[DFT (PBEsol)] CdCl2, In substituting for Cd in a sheet, 8.33% In: electron affinity (EA) = 5.00 eV
[DFT-LDA] WMo2Se6 (Cm), sheet, 2 monolayers (remark: doubtful): electron affinity (EA) = 4.15 eV
[r2SCAN meta-GGA] silica (P21), (100) facet, 4.3 Å thick film: electron affinity (EA) = 2.36 eV [experiment: SiO2 (phase not stated): electron affinity = 0.9 eV]
[DFT (PBE)] K4HgP2 (R-3m), (11-20) facet, 11.2 Å thick film: electron affinity (EA) = 2.04 eV
[r2SCAN meta-GGA] 2H-silicon carbide (P63mc), (10-10) facet, film thickness: 16.0 Å, termination: H: electron affinity (EA) = 2.20 eV
[DFT (PBEsol)] chalcopyrite copper indium diselenide, (110) facet, 8.2 Å thick film: electron affinity (EA) = 4.39 eV [experiment: CuInSe2 (chalcopyrite, I-42d): electron affinity = 4.58 eV (300 K)]
[rVV10] GeBi2Te4 (R-3m), sheet, 2 layers: electron affinity (EA) = 4.34 eV
[DFT (PBE)] Sc4InN5 (I4/m), (100) surface, 10.8 Å film: electron affinity (EA) = 2.70 eV
[DFT (PBE)] In2AlAs3 (I-4m2), (100) surface, 6.3 Å film: electron affinity (EA) = 4.61 eV
[DFT (PBE)] Ga2SiTe (P3m1), (11-20) facet, 4.1 Å thick film: electron affinity (EA) = 3.79 eV
[DFT (PBE)] Ga6TeS5, sheet (remark: doubtful): electron affinity (EA) = 4.06 eV
[WC] SrSnP, (001) film, film thickness ~9 Å, plane indexed on the ordered lattice, In replacing the outermost Sn atoms: electron affinity (EA) = 4.56 eV
[PBE+D3(BJ)] ordered Sn0.5Ge0.5Bi2Te4 (Cm), sheet, layer count 1 (remark: doubtful): electron affinity (EA) = 4.83 eV
[DFT (PBE)] Al2NP (R3m), (11-20) facet, 5.2 Å thick film: electron affinity (EA) = 4.51 eV
[HSEsol] ScInO3 (R-3), (0001) facet, 14.3 Å thick film: electron affinity (EA) = 2.81 eV
[WC] zincblende gallium phosphide, (110) facet, 9.7 Å thick film: electron affinity (EA) = 4.31 eV [experiment: electron affinity = 3.45 eV (single crystal, (110) face, cleaved surface, approximate preliminary value, photoemission)]
[HSE06@PBE] Na3HF2 (C2/m), (100) facet, 5.0 Å thick film: electron affinity (EA) = 0.93 eV
[r2SCAN meta-GGA] CdZn2Se3 (P63mc), (10-10) surface, 3.5 Å film: electron affinity (EA) = 3.42 eV
[PBE+D4] InAl2PAs2 (Imm2), (100) facet, 6.1 Å thick film: electron affinity (EA) = 4.92 eV
[HSE06 hybrid DFT] KSn2AsBr2 (P-6m2), (11-20) facet, 4.2 Å thick film: electron affinity (EA) = 3.02 eV
[HSE06@PBE] LaLuO3 (P3m1), (11-20) surface, 5.6 Å film: electron affinity (EA) = 1.29 eV
[DFT (PBEsol)] ordered GaAs0.5P0.5 (Cm), (010) facet, 17.6 Å thick film: electron affinity (EA) = 3.92 eV
[HSE06@PBE] Rb2PdC2 (P-3m1), (11-20) surface, 8.0 Å film: electron affinity (EA) = 1.76 eV
[DFT (PBE)] MgCd2Zn3O6, (10-10) film, ~10 Å slab cut parallel to {11-20} of the hexagonal parent structure, with Cu occupying the outermost Cd sites: electron affinity (EA) = 5.43 eV